* atomic hydrogen adsorbed on molybdenum (321) with oxygen preadsorbed at 10.8 atoms/nm², cell cross-section 1.11 nm^2: rev-vdW-DF2 adsorbate net charge from Bader charge analysis -0.35 e, change in work function due to adsorption -0.24 eV, ω$_{max}$ of the adsorbate (harmonic) 1393 cm⁻¹
* a-InGaO (In:Ga = 1:5), Ga atom (bonded to 4 O; 3.39 Å from the defect) at interstitial H (charge +1; as a hydroxyl; nearest metals Ga at 2.3 Å, Ga at 2.4 Å, Ga at 2.5 Å, Ga at 2.8 Å and Ga at 3.4 Å): LAK on r²SCAN geometries (remark: such values missed their lab check; a learned potential made the glass; includes a lasting rearrangement of the glass) ⁷¹Ga quadrupolar coupling constant C_Q 16.8 MHz
* otherwise clean GaAs(001)-c(4×4)α, reaction H* → H(g) (desorption of a radical) at a surface Ga atom, a neighbouring As bears nothing, the dimer is the middle one of its block, 1.28 nm² cell: rev-vdW-DF2//r²SCAN+rVV10 (remark: not checked against measurements) calculated desorption energy 2.25 eV
* Pt1 Si1 (Pnma), Si on the Pt site: RPBE + dilute-defect thermodynamics (remark: not checked against measurements; the crystal distorts easily, so it may depend on the cell) E$_f$,eff (low T, stoichiometric composition) 1.76 eV
* amorphous form of Ga$_2$O$_3$, Ga atom (neighbours O at 1.84, 1.84, 1.85 and 1.86 Å; nearest metal Ga at 3.09 Å; 4.5 Å from the defect) at an O vacancy holding one H (charge 0; as H on metal; the missing O was bonded to 3 Ga; nearest metals Ga at 1.8 Å, Ga at 2.0 Å, Ga at 2.2 Å, Ga at 3.2 Å and Ga at 3.3 Å): LAK on r²SCAN geometries (remark: a learned potential made the glass; this form is never the stable one in HSE06) l = 0 component of the spin population in the atom's PAW augmentation sphere 0.006 electrons, p-projected spin density integrated over the atomic PAW sphere 0.004 electrons, local d spin magnetization in the PAW sphere 0.001 electrons
* amorphous SiO2 with 4.1 OH per nm², carrying the product of O-H* + Ru(PhEt)(Et-chd) → O-Ru(PhEt)(Et-chd·H)*, reaction Ru(PhEt)(Et-chd·H)* + H2 → RuH(PhEt)(Et-chd·H)* + H* (with that H on an atom that held the fragment), 1.45 nm² cell: ωB97M-V//r²SCAN+rVV10 (remark: not checked against measurements; a lower path may exist; one patch of a glass that a learned potential made; other bonds change too; the precursor's own reaction is doubtful; the saddle may be that of another motion; the slab has a lower form) E$_a$ from the adsorbed state 0.74 eV, saddle-point energy relative to the isolated reactants 0.65 eV
* amorphous In-Ga-Zn oxide (In:Ga:Zn = 1:1:4), O atom (bonded to 4 Zn at 1.93 to 1.99 Å), defect-free, quenched sample 4: LAK on r²SCAN geometries (remark: such values missed their lab check; a learned potential made the glass) C_Q(¹⁷O) -2.47 MHz
* electron-impact ion-pair formation from gas-phase TiCl(NH$_2$)$_2$ yielding TiCl(NH$_2$)⁺ and NH$_2$⁻: CCSD(T)//ωB97X-D3(BJ) (remark: not checked against measurements) 0 K thermochemical threshold energy 10.63 eV
* a-Al$_2$O$_3$ slab with 7.2 surface OH per nm², reaction phenol → OPh* + H* (by O-H scission), simulation cell cross-section 1.11 nm²: optB88-vdW//r²SCAN+rVV10 (remark: r2SCAN+rVV10 missed its lab check on barriers; a lower path may exist; includes a surface proton's move; one patch of a glass that a learned potential made; the slab has a lower form) E$_a$ from the adsorbed state 0.81 eV
* amorphous InGaZnO4, O atom (bonded to 2 Ga and 1 Zn; 3.86 Å from the defect) at an O vacancy (charge +2; the missing O was bonded to 2 In and 1 Zn; nearest metals In at 2.2 Å, Ga at 2.4 Å, Zn at 2.7 Å, Ga at 3.0 Å and In at 3.0 Å): HSE06 on r²SCAN geometries (remark: such values missed their lab check; a learned potential made the glass) C_Q(¹⁷O) -4.09 MHz
* C1 Ti1 (Fm$\bar{3}$m), Cu diffusing by the vacancy mechanism, C-site substitutional–vacancy pair, vacancy also on the C site: optB86b-vdW on r²SCAN geometries (remark: the same calculation in r2SCAN missed its lab check) activation energy of diffusion at a fixed vacancy concentration 2.62 eV
* wurtzite ZnO (P6$_3$mc), Zn-site Au: DFT-HSE06 (remark: spin-orbit coupling matters here, and is left out; less sure for a partly filled d or f shell; the host's gap may be too narrow) (+1/0) donor level above the valence band 0.61 eV, (+1/0) donor level below the conduction band 1.93 eV, (0/-1) acceptor level above the valence band 1.53 eV, (0/-1) acceptor level below the conduction band 1.01 eV; vs observed: ZnO (P63mc): defect level above the valence band = 450 meV, or 0.45 eV (for Au, acceptor, approximate)